Calculated properties

Hf(S0.2405Te0.7595)2 (space group P-3m1, no. 164), substitutionally disordered alloy
functional: hybrid DFT (HSE06)
least direct gap at the points calculated: 1.35 eV

Pd(S0.25Se0.75)2 (space group Pbca, no. 61), substitutionally disordered alloy
functional: hybrid DFT (HSE06)
least direct gap at the points calculated: 1.38 eV
theoretical gap bowing: -0.38 eV